amorphous Ga-Zn mixed oxide with a molar Ga-to-Zn ratio of 1:2, O atom (bonded to 2 Ga and 1 Zn; 2.66 Å from the defect) at interstitial H (charge -1; as H on metal; nearest metals Ga at 1.6 Å, Zn at 1.8 Å, Zn at 2.8 Å, Ga at 2.9 Å and Ga at 2.9 Å) by HSE06 on r²SCAN geometries (remark: such values missed their lab check; a learned potential made the glass; usually not the lowest form at this charge) → quadrupole coupling C_Q of ¹⁷O 5.71 MHz
the aqueous cleavage of the Si-Si bond of SiH(SiH3)(OH)-SiH3 (a cluster model of silicon) by water, 3 further explicit waters, in pure water, associative path by LC-ωPBE-D3(BJ)/SMD//B3LYP-D4 (remark: this method missed its lab check; the change with temperature is unreliable) → log10 of the Eyring rate per bond in s⁻¹ (80 °C, in pure water) -5.5, log10 of the Eyring rate per bond in s⁻¹ (160 °C, in pure water) -3.6
dissociation of an isolated HfCl4(CO) molecule into HfCl3(CO) and Cl⁻ upon capture of a free electron by r²SCAN-D4//ωB97X-D3(BJ) (remark: not checked against measurements) → thermochemical threshold energy at 0 K 0.90 eV
clean Cu(111), C atom (bonded to 2 H, and to 3 Cu of the surface) of intact adsorbed CH2, coverage 1.14 per nm² by r²SCAN ΔSCF on r²SCAN+rVV10 geometries (remark: not checked against measurements) → core-level C 1s binding-energy shift (relative to C bonded to 4 H in gaseous CH4, after adding the adsorbate-free surface's work function) -3.42 eV, initial-state part of the C 1s shift (relative to C bonded to 4 H in gaseous CH4, after adding the adsorbate-free surface's work function) 1.68 eV, final-state (screening) part of the C 1s shift (relative to C bonded to 4 H in gaseous CH4, after adding the adsorbate-free surface's work function) -5.10 eV
gas-phase reaction Rh(EtCp)(C2H4)2 + NH3 → Rh(NH2)(C2H4)2 + EtCpH by transition-state theory on r²SCAN-D4//PBE0-D3(BJ) (remark: not checked against measurements; the saddle lies below the separated products; the barrier from the reactants' complex may be much higher) → log10 of the rate per molecule in s⁻¹ under 100 Pa of the co-reactant (200 °C) -13.7, log10 of the rate per molecule in s⁻¹ under 100 Pa of the co-reactant (300 °C) -10.9, log10 of the rate per molecule in s⁻¹ under 100 Pa of the co-reactant (400 °C) -8.9
RuF5 + Si → RuF4 + SiF reaction with all species adsorbed on Ru(0001) by harmonic transition-state theory on RPBE//rev-vdW-DF2 → log10 of the forward rate constant in s⁻¹ (200 °C, per site at unit coverages) 8.2, log10 of the forward rate constant in s⁻¹ (300 °C, per site at unit coverages) 9.0, log10 of the forward rate constant in s⁻¹ (400 °C, per site at unit coverages) 9.6, log10 of the backward rate constant in s⁻¹ (300 °C, per site at unit coverages) -6.7
gaseous GeMe2Cl2⁻, doublet, anion of: dichlorodimethylgermane by ωB97X-D3(BJ) → Ge-C distance (center to ligand) 1.974 Å, Ge-Cl distance (center to ligand) 2.433 Å, C-Ge-C angle 107 degrees, C-Ge-Cl angle 96 degrees, Cl-Ge-Cl angle 160 degrees
the reaction SiH4* + Cl* → SiH3* + HCl* on Si-terminated tetragonal MoSi2(112) by r²SCAN+rVV10//rev-vdW-DF2 (remark: the same calculation in rev-vdW-DF2 missed its lab check) → activation barrier from the separately adsorbed reactants 1.52 eV
cyclo[CH(Si)CHCHCHCH]* on Si-terminated NiSi2(111) by optB88-vdW//rev-vdW-DF2 (remark: the same calculation in rev-vdW-DF2 missed its lab check) → formation energy (against SiH4(g), CH4(g) and H2(g)) 5.25 eV
Ti-substituted Pca2₁ Hf0.5Zr0.5O2, 6.25% of cation sites, (111) film at +1% biaxial strain, one quasi-random Hf15Zr15Ti2O64 cell, uniform polarization reversal with oxygen crossing the cation planes, through Pbcm by GGA-PBEsol (remark: not checked against measurements) → switching barrier 148.6 meV per formula unit, energy of the reversed state relative to the start, with the dopants left in place 1.5 meV per formula unit, spontaneous polarization (half the charge switched along c) 70.2 μC/cm²
hydrogen-containing amorphous carbon (36 at.% H, cell formula C96H54), one CH4 molecule, at one cell's bottleneck, in a ring of 28 C atoms, centred 1.35 Å from the nearest atom of the undisturbed glass, closest contact H to H 1.75 Å, at the transition state by r²SCAN+rVV10 (remark: the glass is a bond-switching model) → harmonic wavenumber of the guest with the glass held still (7th highest mode) 1350 cm-1, harmonic wavenumber of the guest with the glass held still (8th highest mode) 1330 cm-1, harmonic wavenumber of the guest with the glass held still (9th highest mode) 1320 cm-1, harmonic wavenumber of the guest with the glass held still (10th highest mode) 590 cm-1, harmonic wavenumber of the guest with the glass held still (11th highest mode) 460 cm-1, harmonic wavenumber of the guest with the glass held still (12th highest mode) 440 cm-1
gaseous AlFBr, name: bromofluoroaluminium by r²SCAN-D4//ωB97X-D3(BJ) → adiabatic ionization energy 8.17 eV
amorphous SiO2 surface with an OH density of 4.1 nm⁻², reaction O-H* + MoCl5 → O-MoCl4* + HCl at a full inhibitor layer of butanoic acid (bound by nPrCOOH + OH* → C4H7O2* + H2O; 3.4 per nm²), less one molecule per cell,, 1.45 nm² cell, gas at 10 Pa by transition-state theory on HSE06-D3(BJ)//r²SCAN+rVV10 (remark: not checked against measurements; an unconfirmed saddle; one patch of a glass that a learned potential made; the slab has a lower form; with estimated vibrations) → Arrhenius activation energy of the reaction from the adsorbed state (400 °C) 0.98 eV, log10 of the rate constant of the reaction from the adsorbed state in s⁻¹ (400 °C) 5.8, log10 of the reaction probability per collision (400 °C) -3.4
electron-induced ion-pair dissociation of gaseous AlBr3(C2H4) into C2H4⁺ and AlBr3⁻ by r²SCAN-D4//ωB97X-D3(BJ) (remark: not checked against measurements) → thermochemical threshold energy at 0 K 9.04 eV
Al(CH3O) adsorbate on Al3Ta(110), Al-terminated by optB88-vdW//rev-vdW-DF2 (remark: the same calculation in rev-vdW-DF2 missed its lab check) → formation energy (against Al(s), CH4(g), H2O(g) and H2(g)) -0.04 eV
isolated neutral Hg–Tl atom pair, lowest electronic state found, head-on collision, by centre-of-mass energy by scalar-relativistic r²SCAN (remark: not checked against measurements) → distance of closest approach (at 300 eV) 1.070 Å, distance of closest approach (at 1000 eV) 0.809 Å, distance of closest approach (at 3000 eV) 0.605 Å
V_O + 2 H near the a-HfO2/a-In2O3 interface, 5.4 Å into the amorphous HfO2 from interface 1 by HSE (remark: one site in one model) → net spin moment (charge state 0) 0.00 μB
TiP2 (Pnma), r2SCAN structure, axes b < a < c by PBEsol + Boltzmann transport with a constant mean free path (remark: the same calculation in r2SCAN missed its lab check; so anisotropic that a polycrystal's value can lie far from the mean) → ordinary weak-field Hall coefficient at 295 K (negative if electron-like) (field along a) -1.33 ×10⁻¹⁰ m³/C, ordinary weak-field Hall coefficient at 295 K (negative if electron-like) (field along b) -21.3 ×10⁻¹⁰ m³/C, ordinary weak-field Hall coefficient at 295 K (negative if electron-like) (field along c) -11.0 ×10⁻¹⁰ m³/C, ordinary weak-field Hall coefficient at 295 K (negative if electron-like) (averaged over directions) -11.2 ×10⁻¹⁰ m³/C
MoHCp(CO)2 adsorbed on Mo(110) by rev-vdW-DF2 (remark: some starts fell apart, so it may be short-lived) → shortest bond from adsorbate Mo to surface Mo 2.76 Å, shortest bond from adsorbate C to surface Mo 2.17 Å, shortest bond from adsorbate O to surface Mo 2.12 Å, shortest bond from adsorbate H to surface Mo 1.99 Å, longest Mo-C bond length within the adsorbate 2.35 Å, longest C-C bond length within the adsorbate 1.43 Å
N_O at the 180° domain wall on (100) in polar orthorhombic HfO2 (space group Pca2_1), with the tetragonal pattern reversed and the polar layers in register, charge -1, defect at (0.25, 0.75, 0.25) of the non-polar parent's cell, 3-fold O site, one defect per 51 Å² of wall, wall moving with oxygen crossing the cation plane by r²SCAN on r²SCAN+rVV10 geometries (remark: not checked against measurements) → barrier for the same area of wall without the defect 0.090 eV
gas-phase reaction Cu(dmap)2 + H2O → Cu(OH)(dmap) + Hdmap, dmap: 1-dimethylamino-2-propoxo by PBE0-D3(BJ) (remark: not checked against measurements) → reaction enthalpy at 298 K 86.1 kJ/mol, reaction entropy at 298 K and 1 bar 69 J/(mol K)
Cu2O(100) surface bearing 5.6 bridging OH groups per nm², representing the native oxide of copper, reaction SiMe2(NMe2)2 → SiMe2(NMe2)* + NMe2* (with further changes of bonds; SiMe2(NMe2)2 = bis(dimethylamino)dimethylsilane), 1.43 nm² cell by r²SCAN+rVV10 (remark: other bonds change too) → length of the new Si-O bond in the product 1.61 Å, length of the new N-Cu bond in the product 1.90 Å
vacuum-separated HfO2 (100) slab containing 8 cation planes and constructed from the non-centrosymmetric orthorhombic structure (space group Pca2_1), polar axis c, with 2 × (O replaced by 2 F) on each face per 25 Å² cell by r²SCAN+rVV10 (remark: not checked against measurements) → surface energy (mean of both faces, relative to the crystal and free HF and H2O at 0 K) -1.08 J/m², energy relative to the bulk monoclinic (P21/c) phase and free HF and H2O at 0 K -168.2 meV per cation, energy of the crystal that it was cut from relative to the bulk monoclinic (P21/c) phase 44.8 meV per cation, energy change from the bare film (per O replaced by 2 F, taking up HF and giving off H2O, negative if favorable) -2.424 eV, magnitude of the difference between its faces' vacuum levels 0.00 eV, change in ionisation energy from the bare film (from the bulk band edge, mean of both faces) 1.42 eV
Mg-doped m-Hf0.5Zr0.5O2 (P21/c), 6.25 cat% Mg, with 3.12% compensating O vacancies, stress-free, one quasi-random Hf15Zr15Mg2O62 cell by r²SCAN (remark: not checked against measurements) → shortest edge of the pseudocubic cell 5.139 Å, middle edge of the pseudocubic cell 5.171 Å, longest edge of the pseudocubic cell 5.308 Å